AlLa2O6Sc [P4/mmm, no. 123] was studied in HSE, where its calculated energy gap equals 4.35 eV.
When NaSb (P21/c) is measured, the band gap is 0.82 eV. Within PW91, NaSb [P4/mmm, no. 123] is found to have a calculated energy gap of 0.00 eV.
Within GGA-PBEsol, a free-standing 2D crystal of S3Zr is found to have a calculated energy gap of 0.99 eV.
CdMnO2 [R-3m] (-1.2% biaxial strain in the (0001) plane) was studied in r²SCAN, where its calculated energy gap equals 0.00 eV.
Within PBE0@PBE, chalcopyrite As2BeSn [I-42d, no. 122] is found to have a calculated energy gap of 1.81 eV.
HfMn2 [P6_3/mmc, no. 194] was studied in GGA-PBEsol, where its calculated energy gap equals 0.00 eV.
In the lab, RbCl (Fm-3m) shows a band gap of 8.35 eV (NaCl structure). Within r2SCAN+D3(BJ), rock-salt RbCl [Fm-3m] is found to have a calculated energy gap of 5.65 eV.
BiN4NbZn2 [Pm, no. 6] was studied in GGA-PBEsol, where its calculated energy gap equals 0.81 eV.
Experimentally, O4TaY (phase not stated) at ambient pressure has an optical gap of 5.1 eV (absorbance spectrum). Within GW (G0W0 from LDA), O4TaY [P-4m2, no. 115] (at 6 GPa) (remark: doubtful: the step to a band edge, which was taken from another method's bands, may not hold here) is found to have a calculated energy gap of 3.93 eV.
Within GW (G0W0 from PBE), BaMgFeH6 [F-43m] is found to have a calculated energy gap of 2.14 eV.
Within HSE06@PBE, ordered Ge0.5Si0.5AsCl [C2, no. 5] (+1.5% biaxial strain in the (001) plane) is found to have a calculated energy gap of 1.48 eV.
AlAs3GaIn [Cm, no. 8] was studied in HSE06@PBE, where its calculated energy gap equals 0.75 eV.
ordered AgTa0.5Nb0.5O3 [R3, no. 146] was studied in TPSS, where its calculated energy gap equals 1.66 eV.
ordered W0.5Mo0.5S1.5Se0.5 [P3m1, no. 156] (+1.5% uniaxial strain along [1-100]) was studied in GFN1-xTB (tight binding), where its calculated energy gap equals 0.54 eV.
KNbO3 [Amm2, no. 38] (-1% uniaxial strain along [100]) was studied in LDA, where its calculated energy gap equals 2.22 eV.
La6AlSn [P4/mmm] was studied in GGA-PBE, where its calculated energy gap equals 0.00 eV.
Within HSE, IrSb3 skutterudite (on the lattice of CoSb3) is found to have a calculated energy gap of 0.99 eV.
NiAu [C2/m] (-3% biaxial strain in the (100) plane, other dimensions held) was studied in GGA-PBE, where its calculated energy gap equals 0.00 eV.
In the lab, unstrained HfO2 (monoclinic, P21/c) shows a band gap of 5.8 eV. Within HSE06@PBE, monoclinic HfO2 [P2_1/c, no. 14] (+1% uniaxial strain along [010]) is found to have a calculated energy gap of 5.82 eV.
Within GLLB-SC, MoSTe [R3m, no. 160] (+1.2% biaxial strain in the (0001) plane) is found to have a calculated energy gap of 0.59 eV.
Within WC, KSbZn [P6_3mc, no. 186] is found to have a calculated energy gap of 0.29 eV.
Within GGA-PBEsol, BBa2Cl17Zr6 [I4/m, no. 87] (-1.2% biaxial strain in the (110) plane) is found to have a calculated energy gap of 1.05 eV.
Within LDA, Cl6Mg2Zn [C2/m, no. 12] (+2% biaxial strain in the (001) plane, other dimensions held) is found to have a calculated energy gap of 4.26 eV.
Within GGA-PBE, AlO4Ta [Cmc2_1, no. 36] is found to have a calculated energy gap of 3.26 eV.